r²SCAN run on orthorhombic ScRhZn [Cmcm] finished: magnetic moment = 0.00 μB/atom